DFT results

| formula | space group | system | method | result |
|---|---|---|---|---|
| Ca3Al2P4(110) surface | C2/c | Ca termination above P | r2SCAN | out-of-plane displacement of outer calcium atoms (positive away from the slab centre) -0.17 angstrom |
| BaNi2Si(011) surface | Pmmn | Ba termination above Ni | r2SCAN | out-of-plane displacement of outer barium atoms (positive away from the slab centre) -0.02 angstrom |
| La2NbO5(101) surface | I4/m | O termination above La | r2SCAN | out-of-plane displacement of outer oxygen atoms (positive away from the slab centre) 0.08 angstrom |
| Zr5CN4(0001) surface | R-3m | half a layer of Zr termination above N, Zr, N and Zr | r2SCAN | out-of-plane displacement of outer zirconium atoms (positive away from the slab centre) -0.23 angstrom |
| SrCo2As2(001) surface | I4/mmm | half a layer of Sr termination above As | r2SCAN | out-of-plane displacement of outer strontium atoms (positive away from the slab centre) -0.42 angstrom |
| spurrite (Ca5Si2O8(CO3)) | - | (010) slab, half a layer of Ca4O2 termination above CaO2, CaO4, O2C, SiO, Ca2Si2O2, SiO, O2C, CaO4, CaO2, Ca4O2 and CaO2 | r2SCAN | out-of-plane displacement of outer calcium atoms (positive away from the slab centre) -0.23 angstrom; out-of-plane displacement of outer oxygen atoms (positive away from the slab centre) 0.02 angstrom |
| KGdMo2O8(01-1) surface | P-1 | O termination above O and 2 O | r2SCAN | out-of-plane displacement of outer oxygen atoms (positive away from the slab centre) 0.28 angstrom |
| Ba2HfSnO6(311) surface | Fm-3m | half a layer of Sn termination above BaO3 | r2SCAN | out-of-plane displacement of outer tin atoms (positive away from the slab centre) 0.03 angstrom |
| BaSrAg3(021) surface | Cmcm | Ag (out of BaAg) termination above Ba (out of BaAg) and Ag | r2SCAN | out-of-plane displacement of outer silver atoms (positive away from the slab centre) -0.13 angstrom |
| Ge2As2Te5(0001) surface | P-3m1 | Te termination above As | r²SCAN+rVV10 | out-of-plane displacement of outer tellurium atoms (positive away from the slab centre) 0.00 angstrom |
| Ta2PdSe6(40-1) surface | C2/m | Se termination above Se, Ta, Se and Pd | r²SCAN+rVV10 | out-of-plane displacement of outer selenium atoms (positive away from the slab centre) -0.75 angstrom |
| Te(001) surface | C2/m | half a layer of Te termination above Te and Te | r²SCAN+rVV10 | out-of-plane displacement of outer tellurium atoms (positive away from the slab centre) -0.37 angstrom |